{"formula": "yttrium oxybromide (YOBr)", "sg": "#129", "xc": "r2SCAN", "remark": "without LO-TO splitting", "highest phonon wavenumber at q = 0 (without LO–TO splitting) [1/cm]": 542}
{"formula": "SnPt3S8", "sg": "C2/m", "xc": "HSE06+D3(BJ)", "calculated minimum vertical band gap [eV]": 1.844}
{"formula": "BaZrAs2O8", "sg": "#147", "xc": "PBEsol", "C33 [GPa]": 72.92, "C44 [GPa]": 36.22, "Poisson's ratio (Voigt–Reuss–Hill average)": 0.157, "polycrystalline longitudinal sound velocity [km/s]": 3.749, "polycrystalline transverse sound velocity [km/s]": 2.391, "Debye temperature from elastic constants [K]": 312.4}
{"formula": "K4ZnSb2", "sg": "#166", "case": "+2% isotropic strain within the (10-10) plane", "xc": "PBEsol", "E(ε) − E(0) [meV atom⁻¹]": 3.137, "average of the two in-plane principal stresses (tension taken as positive) [GPa]": 0.585}
{"formula": "platinum dioxide (PtO2)", "sg": "#166", "measured": "PtO2 (phase not stated): formation enthalpy = -133.3 kJ/mol, or -0.4605 eV/atom", "xc": "rVV10", "ΔEf [eV per atom]": -0.60}
{"formula": "Ba2ZrHfO6", "sg": "P4/mmm", "xc": "PBEsol", "atomic volume [Å^3/atom]": 14.4}
{"formula": "ZrMoSi", "sg": "#62", "xc": "r2SCAN", "Debye temperature from elastic constants [K]": 502.9}
{"formula": "CaNiF6", "sg": "R-3", "case": "+3% uniaxial strain along [1-100]", "xc": "r2SCAN", "E(ε) − E(0) [meV atom⁻¹]": 0.804, "σ (uniaxial, tension positive) [GPa]": 0.658}
{"formula": "Sn4S7Te", "sg": "#6", "xc": "r²SCAN+D3(BJ)", "remark": "without LO-TO splitting", "highest phonon wavenumber at q = 0 (without LO–TO splitting) [1/cm]": 346}
{"formula": "Ti2In2N", "sg": "#166", "xc": "PBEsol", "atomic volume [Å^3/atom]": 16.1}
{"formula": "Mg2SiO4", "sg": "Cmc21", "case": "+2.4% biaxial strain in the (001) plane, other dimensions held", "xc": "r2SCAN", "E(ε) − E(0) [meV atom⁻¹]": 12.62, "average of the two in-plane principal stresses (tension taken as positive) [GPa]": 8.823}
{"formula": "NbWSSe3", "sg": "#156", "xc": "r²SCAN+D3(BJ)", "remark": "without LO-TO splitting", "highest phonon wavenumber at q = 0 (without LO–TO splitting) [1/cm]": 404}
{"formula": "Cu2CaGeTe4", "sg": "#121", "xc": "PET-OMat-S+D3(BJ) (machine-learned potential)", "atomic volume [Å^3/atom]": 29.4}
{"formula": "HgZnO2", "sg": "#122", "xc": "PBEsol", "lowest Γ-point phonon frequency excluding acoustic modes (imaginary reported as negative) [1/cm]": 20.15}
{"formula": "Ba2GaSbO6", "sg": "Fm-3m", "xc": "HSE06", "remark": "doubtful", "hole conductivity effective mass (directional harmonic mean) [m_0]": 1.005}
{"formula": "zinc (Zn)", "sg": "#225", "xc": "LDA (VWN)", "near-Fermi-level density of states (DOS, window half-width ≈ 0.2 eV) [states/eV per atom]": 0.303, "Fermi-surface average of vF [10⁵ m/s]": 14.77}